Calculated properties

Task: estimate the r2SCAN result for NiAl3 (nickel trialuminide) [Pnma, #62] (D0_11 (Fe3C-type), axes ordered c < a < b, [001] tensile loading, lateral stresses relaxed to zero).
Answer: volume strain εV in tension at ε = 1% 0.5 %, volume strain εV in tension at ε = 2.5% 1.1 %, volume strain εV in tension at ε = 5% 2.3 %, volume strain εV in tension at ε = 7.5% 3.5 %, volume strain εV in tension at ε = 10% 4.4 % and volume strain εV in tension at ε = 12.5% 5.5 %

Q: What does r2SCAN+rVV10 on r2SCAN geometries give for cleavage fracture on a (100) plane decorated with Sn_Mo substitutional defects in Mo (molybdenum) [Im-3m, #229] (1 Sn per 4 primitive in-plane unit cells (planar density 2.52 × 10¹⁴ cm⁻²), electrically neutral cell, fracture plane between layers initially 1.58 Å apart) (remark: not checked against measurements; r2SCAN probably overstates the clean faces' magnetism)?
A: The relaxed work of separation W_sep (both surfaces combined) is 6.30 J/m^2.

Task: estimate the HSE06 result for a Mn-on-Ba substitution (Mn_Ba) in rhombohedral barium titanate [R3m, #160] (chemical potentials referenced to the elemental phases) (remark: an unsure finite-size correction; a hybrid suits this metal reservoir poorly; not checked against measurements).
Answer: formation energy at the VBM for charge state +5 -1.53 eV

Task: estimate the PBEsol result for the band of the antisymmetric Hf-O stretch of O bonded to four Hf (one mode per cell) at the reacting site after the step HfCl3* → HfCl2* + Cl* (earlier: HfCl4 dissociates at its bond to Cl) on bare m-HfO2(-111) (cell covering 1.3 square nanometres) (remark: the product may have lower forms).
Answer: average bond length for the stretching mode 2.104 angstrom

Q: What does PBEsol give for a single Co adatom on Al(111) with Pd in a quarter of its top layer (remark: the same calculation in r2SCAN+rVV10 missed its lab check on metal adatoms; the adatom is metastable, as it's lower once it enters or rearranges the surface; functionals disagree on its spin; the added element's arrangement is assumed)?
A: The atomic adsorption energy with respect to the isolated atom (negative means binding) is -4.234 eV.

Q: What does r2SCAN give for the Zr-doped (20-21)[1-210] symmetric tilt GB in hcp Ru (Ru substitutional site, 1.3 Å off the boundary plane, 1 solute/0.72 nm²) (remark: this method missed its lab check)?
A: The impurity segregation energy with respect to the substitutional position in bulk Ru (negative = attractive) is -0.47 eV.

Q: What does HSE06 give for the Zn–Al complex (Zn_Ga–Al_Ga) in β-gallium oxide [C2/m, #12] (charge 0, spin 1/2, on the Ga site with 4 O at a mean 1.84 Å and the Ga site with 6 O at a mean 2.00 Å, about C1 symmetry, nucleus: O with 3 Ga at 1.86 to 2.00 Å, 2.45 Å from the atom with the most spin)?
A: The p-orbital spin population in the atom's PAW sphere is 0.170 electrons.

Task: estimate the r2SCAN+rVV10 result for one CO2 molecule in vitreous GeS2 (static geometry at the minimum-energy site of one simulation cell, centre 2.67 Å from the closest atom of the guest-free glass, closest contact O···Ge = 2.52 Å) (remark: a learned potential made the glass).
Answer: net Bader charge on the molecule -0.05 e, max. bond length (molecule) 1.178 angstrom, maximum displacement d_max of any glass atom 0.42 angstrom and strain energy of the glass network 0.11 eV

Q: What does r2SCAN+rVV10 give for NH2 adsorbed on fluorinated bixbyite In2O3(111) with 3.4 bridging F per nm² (0.56 intact molecules per nm²) (remark: not checked against measurements)?
A: The E_slab+ads − E_slab − E_ads,free is -1.15 eV.

Q: What does r2SCAN-D4//ωB97X-D3(BJ) give for the gas-phase protolysis MoCp2Cl2 + HCOOH → Mo(HCOO)Cp2Cl + HCl (remark: the same calculation in ωB97M-V missed its lab check on activation energies; spin-contaminated)?
A: The ΔH‡(298 K) relative to separated reactants on the singlet surface is 67.6 kJ/mol.

Task: estimate the ωB97M-V//ωB97X-D3(BJ) result for the RC for gas-phase oxidative addition of SiH2Cl2 at Ir(Me-amd)(CO)2 (→ IrH(Me-amd)(SiHCl2)(CO)2) (singlet; Me-amd: N,N'-dimethylacetamidinate) (remark: not checked against measurements).
Answer: ΔH_298 with respect to the isolated reactants -26.7 kJ/mol

Q: What does ωB97M-V/SMD//B3LYP-D4 give for aqueous-phase scission of the gallium–oxygen bond in GaCl2(H2O)-OGa(OH)2(H2O) (a molecular model for Ga2O3) by H2O2 (whose oxygen–oxygen bond stays intact) (explicit solvation by 3 further H2O, 1 mol dm⁻³ etchant, mechanism in which the metal first coordinates the new ligand) (remark: this method missed its lab check; the metal has fewer neighbors than in many solids, so may react far more easily than its film; the metal may hold too few waters; ωB97M-V's barriers on metals are below measured ones; forms with a further bridge, which can be much lower, were left out)?
A: The overall free-energy barrier ΔG‡ (25 °C, largest climb from the reactants or any earlier minimum) is 30.9 kJ/mol and the log10(k_Eyring/s⁻¹) per bond at 25 °C with 1 mol/L etchant is 7.4.

Task: estimate the LAK on r2SCAN geometries result for a Zn atom (bonded to 5 O; 2.41 Å from the defect) at interstitial H (charge +1; as a hydroxyl; nearest metals Ga at 2.4 Å, Zn at 2.4 Å, Zn at 2.7 Å, In at 3.0 Å and In at 3.2 Å) in amorphous 3:1:1 indium-gallium-zinc oxide (remark: such values missed their lab check; a learned potential made the glass).
Answer: ⁶⁷Zn quadrupolar coupling constant C_Q 10.7 MHz

Task: estimate the binary-encounter-Bethe (BEB) theory on G0W0 levels//ωB97X-D3(BJ) result for gaseous SnOCl2 (name: dichlorooxotin) (remark: this method missed its lab check).
Answer: peak total electron-impact ionisation cross-section 11.8 Å²

Q: What does DD-r2SCAN give for the Mn–Ca complex (Mn_Ga–Ca_Ga) in α-gallium nitride (spin state with total moment 4 μB for defect charge -1 and 5 μB for defect charge -2) (remark: the pair isn't bound at some charges; such values missed their lab check)?
A: The lattice relaxation energy in charge state -1, starting from the relaxed structure of charge state -2 is 0.70 eV, the SHR in charge state -1, from the geometry of charge state -2 is 13, the ħω_eff, charge state q = -1, along the -1/-2 configuration coordinate is 49 meV, the lattice relaxation energy in charge state -2, starting from the relaxed structure of charge state -1 is 0.76 eV, the SHR in charge state -2, from the geometry of charge state -1 is 15 and the ħω_eff, charge state q = -2, along the -1/-2 configuration coordinate is 47 meV.

Q: What does PBEsol give for Co substituting for Si at the coincidence interface of tetragonal MoSi2(110) with Ti-terminated TiN(111) (one solute atom per 0.71 nm², matched at 4:9 surface cells, rotated by 0.1°, TiN strained by 0.9% and 0.6%) (remark: the same calculation in r2SCAN missed its lab check; an idealized interface, with no sites tried inside the TiN; the conductor would break within itself first)?
A: The solute-induced change in the work of separation per solute atom in the Rice-Wang model, solute on the MoSi2 side after fracture (negative = embrittling) is -0.67 eV.